Formula	Space group	Theory	L* (CIELAB colour)	CIE a*	b*	CIELAB chroma
IrLaGeSi<sub>2</sub>	I4mm, tetragonal	r²SCAN	77	3	2	4
TaH<sub>2</sub> (tantalum dihydride)	Fm-3m, cubic	r²SCAN	74	5	4	7
InPdLa	P-62m, hexagonal	r²SCAN	78	0.00	8	8
In<sub>2</sub>ZnPdRh<sub>2</sub>Zr<sub>3</sub>	Amm2, orthorhombic	r²SCAN	79	-3	3	4